Computed values

compound & system & method & remark & result \\
\hline
Cu substituting for Co at the coincidence interface of Si-terminated CoSi2(111) with Ti(0001) & one solute per 0.86 nm² of interface, lattice-matched at 7:12 surface cells with a 10.9° twist, mismatch strain of -2.2% and -2.2% taken up by Ti & r2SCAN & not checked against measurements; an idealized interface, with no sites tried inside the Ti; the partner has distorted; the fracture surfaces are metastable; the host has moments that may be an artifact; the interface was relaxed in a higher electronic state; the conductor would break within itself first & free-surface segregation energy from a substitutional site in bulk CoSi2 (negative if bound) (solute on the Ti fracture surface) 0.71 eV \\
Cl substituting for Si at the coincidence interface of Si-terminated CoSi2(111) with bcc Ta(110) & one solute per 1.22 nm² of interface, lattice-matched at 5:8 surface cells with a 24.7° twist, mismatch strain of 0.5% and -1.5% taken up by Ta & r2SCAN & not checked against measurements; an idealized interface, with no sites tried inside the Ta; the conductor would break within itself first & free-surface segregation energy from a substitutional site in bulk CoSi2 (negative if bound) (solute on the Ta fracture surface) -4.87 eV \\
S substituting for Si at the coincidence interface of Si-terminated CoSi2(111) with β-Si3N4(0001) & one solute atom per 0.49 nm², matched at 4:1 surface cells, rotated by 0°, Si3N4 strained by -1.2% and -1.2% & r2SCAN & not checked against measurements; an idealized interface, with no sites tried inside the Si3N4; the fracture surfaces are metastable & bulk-to-free-surface segregation energy of a substitutional solute, bulk CoSi$_{2}$ to CoSi$_{2}$ fracture surface (negative ⇒ segregation favoured) -1.95 eV \\
Si substituting for Co at the coincidence interface of Si-terminated CoSi2(111) with N-terminated WC-type TaN(0001) & one antisite atom per 0.86 nm², matched at 7:12 surface cells, rotated by 10.9°, TaN strained by -2.2% and -2.2% & r2SCAN & not checked against measurements; an idealized interface, with no sites tried inside the TaN; a lower structure may exist; the clean interface may be only metastable; the conductor would break within itself first; the fracture surfaces are metastable & free-surface segregation energy from a substitutional site in bulk CoSi2 (negative if bound) (antisite atom on the TaN fracture surface) -2.41 eV \\
S substituting for Si at the coincidence interface of Si-terminated CoSi2(111) with two sheets of graphene & one solute atom per 1.10 nm², matched at 3:7 surface cells, rotated by 10.9°, graphene strained by 0.1% and 0.1% & r2SCAN+rVV10 & not checked against measurements; an idealized interface, with no sites tried inside the graphene & bulk-to-free-surface segregation energy of a substitutional solute, bulk CoSi$_{2}$ to CoSi$_{2}$ fracture surface (negative ⇒ segregation favoured) -1.93 eV \\
P substituting for Co at the coincidence interface of Si-terminated CoSi2(111) with Ru(0001) & one solute per 0.86 nm² of interface, lattice-matched at 7:13 surface cells with a 5.2° twist, mismatch strain of 2% and 2% taken up by Ru & r2SCAN & not checked against measurements; an idealized interface, with no sites tried inside the Ru; the conductor would break within itself first & bulk-to-free-surface segregation energy of a substitutional solute, bulk CoSi$_{2}$ to CoSi$_{2}$ fracture surface (negative ⇒ segregation favoured) -1.50 eV \\
S substituting for Co at the coincidence interface of Si-terminated CoSi2(111) with Si-terminated 3C-SiC(111) & 1.10 nm² of interface per solute atom, surface cell ratio 9:13, relative rotation 13.9°, residual SiC strain 1.5% / 1.5% & r2SCAN & not checked against measurements; an idealized interface, with no sites tried inside the SiC & bulk-to-free-surface segregation energy of a substitutional solute, bulk CoSi$_{2}$ to CoSi$_{2}$ fracture surface (negative ⇒ segregation favoured) -2.33 eV \\